Calculated properties

CrUO5(SeO4) (P-1), (110) surface
functional: r²SCAN+rVV10
E_vac − E_VBM (semilocal DFT): 8.66 eV
electron affinity at the semilocal level: 6.45 eV

TlAlSi₂As₄ (No. 46), (100)-oriented surface, atoms: as cut
functional: r²SCAN+rVV10
E_vac − E_VBM (semilocal DFT): 4.00 eV
electron affinity at the semilocal level: 2.96 eV

TlScS₂ (No. 194), (0001)-oriented surface, against: TiO2
functional: r²SCAN+rVV10
E_vac − E_VBM (semilocal DFT): 3.80 eV
electron affinity at the semilocal level: 2.64 eV

tetragonal lead(II) titanate, (100)-oriented surface
functional: r²SCAN+rVV10
E_vac − E_VBM (semilocal DFT): 5.39 eV
electron affinity at the semilocal level: 3.33 eV
experiment: PbTiO3 (P4mm): ionisation energy 6.9 eV (valence band maximum relative to vacuum)

Al2TeSe (P21/m), (001) surface
functional: r²SCAN+rVV10
E_vac − E_VBM (semilocal DFT): 5.19 eV
electron affinity at the semilocal level: 3.69 eV

yttrium oxide chloride (No. 166), (0001)-oriented surface
functional: r²SCAN+rVV10
E_vac − E_VBM (semilocal DFT): 8.23 eV
electron affinity at the semilocal level: 3.48 eV

copper aluminium ditelluride (No. 122), (110)-oriented surface
functional: r²SCAN+rVV10
E_vac − E_VBM (semilocal DFT): 4.99 eV
electron affinity at the semilocal level: 3.29 eV

Tl₃TaTe₄ (No. 217), (110)-oriented surface
functional: r²SCAN+rVV10
E_vac − E_VBM (semilocal DFT): 5.07 eV
electron affinity at the semilocal level: 3.40 eV

LiMoO₃Cl (No. 11), (001)-oriented surface
functional: r²SCAN+rVV10
E_vac − E_VBM (semilocal DFT): 8.29 eV
electron affinity at the semilocal level: 6.88 eV

lithium hexafluoroplumbate(IV) (No. 162), (10-10)-oriented surface
functional: r²SCAN+rVV10
E_vac − E_VBM (semilocal DFT): 9.36 eV
electron affinity at the semilocal level: 5.49 eV

Cu2ZnGeO4 (P2/c), (001) surface
functional: r²SCAN+rVV10
E_vac − E_VBM (semilocal DFT): 5.03 eV
electron affinity at the semilocal level: 3.89 eV

Li₂PdCl₆ (No. 12), (001)-oriented surface
functional: r²SCAN+rVV10
E_vac − E_VBM (semilocal DFT): 8.06 eV
electron affinity at the semilocal level: 6.38 eV

BeGa2Br4 (P21), (10-1) surface, against: Si
functional: r²SCAN+rVV10
E_vac − E_VBM (semilocal DFT): 6.00 eV
electron affinity at the semilocal level: 2.83 eV

Pb₂HfO₆ (No. 136), (110)-oriented surface
functional: r²SCAN+rVV10
E_vac − E_VBM (semilocal DFT): 7.93 eV
electron affinity at the semilocal level: 6.55 eV

3R-silver indium oxide, (01-12)-oriented surface
functional: r²SCAN+rVV10
E_vac − E_VBM (semilocal DFT): 5.63 eV
electron affinity at the semilocal level: 4.99 eV

MgHgGeS₄ (No. 82), (110)-oriented surface
functional: r²SCAN+rVV10
E_vac − E_VBM (semilocal DFT): 6.73 eV
electron affinity at the semilocal level: 4.70 eV